Calculated properties

## ordered Sc0.25Ga0.25Al0.5N in P-42m, biaxially strained by +1.5% in the (001) plane, cell otherwise fixed
SCAN+rVV10 results
energy relative to the unstrained cell: 6.486 meV/atom
mean in-plane stress, positive in tension: 5.636 GPa

## BiKFr2H2F4 in I4/mmm
DD-r2SCANH+SOC results
calculated band gap: 4.30 eV